DFT results

DFT (r2SCAN) predicts that a (0 1 0)-oriented surface of W4Mo4Cr [Fmmm] (18.7 Å film) has a density of states within about 0.2 eV of the Fermi level of 0.611 states/eV per atom.
r²SCAN+SOC gives a (1 1 0)-oriented surface of TaRhAl2 [P4/mmm] (4.1 Å film) (remark: doubtful) a density of states within about 0.2 eV of the Fermi level of 0.596 states/eV per atom.
DFT (LDA) gives a (0 1 0)-oriented surface of V2Ru [Cmcm] (12.6 Å film) a density of states within about 0.2 eV of the Fermi level of 0.927 states/eV per atom.
WC gives a (110) thin film of Sr3MgIn2 (about 9 Å thick, with Sn for the outermost In) a density of states within about 0.2 eV of the Fermi level of 0.609 states/eV per atom.
SG4 predicts that the (110) surface of AgCu4Zn5 [P4/mmm] (6.0 Å film) has a density of states within about 0.2 eV of the Fermi level of 0.358 states/eV per atom.
DFT-PBEsol gives the (11-20) surface of CoNiCu3 [R3m] (5.0 Å film) a density of states within about 0.2 eV of the Fermi level of 0.956 states/eV per atom, a spin polarisation near the Fermi level of -51.50 % and a largest spin moment on one atom of 1.857 μB.
hybrid DFT (HSE06) gives Mg3Zn2In [P4/mmm] a density of states within about 0.2 eV of the Fermi level of 0.302 states/eV per atom.
WC gives Ti6CBi2 [I4/mmm] (remark: doubtful: the average over energy may be far from the value at the Fermi level itself, and can even change the other way) a density of states within about 0.2 eV of the Fermi level of 1.026 states/eV per atom.